First-principles data

WGa9 [P4/mmm]; r2SCAN meta-GGA; energy of formation 0.2 eV/atom
orthorhombic WOSe [Pmm2, #25]; r2SCAN+rVV10; energy of formation -1.2 eV/atom
orthorhombic SnGaF7 [C2221, #20]; r2SCAN+U+rVV10; energy of formation -2.7 eV/atom
monoclinic AuCo3O6 [C2/m, #12]; r2SCAN+U; energy of formation -0.8 eV/atom
NaFeO3 [C2/m]; r2SCAN meta-GGA; energy of formation -1.5 eV/atom
tetragonal Rh5Co2Fe13 [I4/mmm, #139]; r2SCAN meta-GGA; energy of formation -0.2 eV/atom
Zn3NiTe5 [Cmc21]; r2SCAN+rVV10; energy of formation -0.2 eV/atom
ScTeI7 [R-3]; r2SCAN+rVV10; energy of formation -0.7 eV/atom